Computed values

r2SCAN molecular dynamics predicts that the recoil ejection of MgF3 from the surface of fluorinated MgO(111), with 13.1 bridging F per nm² (outward-normal kick to the whole MgF3 group incl. shared ligands, 3 Mg-O and 6 F-Mg bonds to the surface, Mg 0.96 Å below the highest atom, 0.91 nm² cell, 0 K, one trajectory, 19.11 eV recoil) has an Ek of MgF3 normal to the surface (t = 74.6 fs) of 5.09 eV.